Computed values

Task: estimate the DFT (r2SCAN) result for magnesium nitride (Mg₃N₂) (P6₃/mmc, hexagonal).
Answer: Hill-averaged shear modulus G_H 80.90 GPa, modulus of elasticity (Hill average) 198.0 GPa, elastic constant C11 227.7 GPa, elastic constant C12 96.85 GPa and elastic constant C13 50.76 GPa

Q: What does rev-vdW-DF2 give for Sn2PtSe5S (Cm)?
A: The enthalpy of formation is -0.38 eV per atom.

Q: What does DFT (PBEsol) give for Sr₂Ag₃GaSn₄ intermetallic (P4̄m2, tetragonal)?
A: The enthalpy of formation is -0.41 eV per atom.

Q: What does DFT (r2SCAN) give for MnCo₂Mg₃ intermetallic (P4/mmm, tetragonal)?
A: The magnetization M is 1.22 μB per atom.

Task: estimate the HISS result for a 2D form of yttrium iodide (YI₃) (constrained to the NpI₃ lattice).
Answer: electron affinity 3.44 eV

Q: What does DD-r²SCANH give for Al₂C₆Cl₁₀N₂S₄ (P1̄, triclinic) (under 0.5 GPa)?
A: The calculated energy band gap is 2.43 eV.

Q: What does B3LYP give for GeSSeSn (P2₁/m, monoclinic) (under biaxial strain of +1% in the (001) plane)?
A: The calculated minimum direct band gap is 2.297 eV.

Q: What does mBEEF give for 1T-CCl₂Sc₂?
A: The CBM effective mass is 0.62 mₑ.

Q: What does DFT (PBEsol) give for CaFeNiSi₂ (calcium iron nickel silicide) (I4̄m2, tetragonal) (under biaxial strain of -3% in the (001) plane)?
A: The average volume per atom is 14.2 A^3/atom.

Task: estimate the DFT (r2SCAN) result for body-centered cubic aluminum (under 2.5 GPa).
Answer: density of states within about 0.2 eV of the Fermi energy 0.377 states/eV per atom and Fermi velocity averaged over the Fermi surface 16.60 10⁵ m/s

Task: estimate the SevenNet-l3i5 (machine-learned potential) result for TaRu₂Co intermetallic (Pmm2, orthorhombic).
Answer: lowest Γ-point phonon frequency excluding acoustic modes (imaginary reported as negative) 54.57 1/cm

Task: estimate the HSEsol result for ZrW2S8 (P-3m1).
Answer: calculated minimum direct band gap 1.206 eV

Task: estimate the mBEEF result for Cs₆OSe₂ (P3̄m1, trigonal) (under 0.5 GPa).
Answer: CBM effective mass 0.46 mₑ

Task: estimate the DFT (r2SCAN) result for As₃Hf₈Ni₄P (Cm, monoclinic).
Answer: lattice parameter along the a axis 10.46 Å, unit-cell parameter b 7.262 Å, c 7.592 Å, D_calc 11.85 g cm⁻³, mean distance to the closest neighbouring atom 2.507 Å and lattice parameter β (conventional cell) 111.2 deg

Task: estimate the DFT (r2SCAN) result for WPt5 (P4/mmm) (at 4 GPa).
Answer: lattice parameter along the a axis 2.751 Å, c 12.02 Å, D_calc 21.17 g cm⁻³, mean distance to the closest neighbouring atom 2.741 Å, min. Pt–1NN distance 2.732 Å and distance from Pt to its farthest first-shell neighbor 2.854 Å

Q: What does r²SCAN+rVV10 give for WTa3S8 (P-6m2)?
A: The enthalpy of formation is -1.17 eV per atom.

Q: What does hybrid DFT (HSE06) give for Eu₂Zn₇Al intermetallic (P4̄m2, tetragonal) (ε_[110] = +1%, uniaxial) (remark: doubtful)?
A: The density of states within about 0.2 eV of the Fermi energy is 0.465 states/eV per atom.

Task: estimate the LAK result for Mg₃V₂Se₈ (magnesium vanadium selenide) (R3̄m, rhombohedral).
Answer: calculated minimum direct band gap 0.704 eV

Task: estimate the DFT (PBEsol) result for SrCrF₆ (strontium chromium fluoride) (Fm3̄m, cubic).
Answer: compression modulus 54 GPa

Task: estimate the DFT (PBEsol) result for Ga₃VO₇ (gallium vanadium oxide) (R3m, rhombohedral).
Answer: enthalpy of formation -2.08 eV per atom

Q: What does PET-OMAD-S (machine-learned potential) give for PtPdSi (platinum palladium silicide) (F4̄3m, cubic) (remark: without LO-TO splitting)?
A: The highest-frequency Γ mode without LO–TO splitting is 326 1/cm.

Q: What does DFT (r2SCAN) give for Y₂FeAu intermetallic (P4/mmm, tetragonal) (under biaxial strain of -0.75% in the (001) plane) (remark: doubtful)?
A: The magnetization M is 0.48 μB per atom.

Task: estimate the DFT (r2SCAN) result for fluorite-type AuIn₂ (sheared by +3.6% between the [001] and [110] axes) (remark: doubtful: the k-mesh, or the interpolation on it, may be too coarse).
Answer: density of states within about 0.2 eV of the Fermi energy 0.334 states/eV per atom and Fermi velocity averaged over the Fermi surface 11.79 10⁵ m/s

Q: What does PET-OMat-S (machine-learned potential) give for MnPb₃S₂Te₂ (R3̄m, rhombohedral)?
A: The enthalpy of formation is -0.37 eV per atom.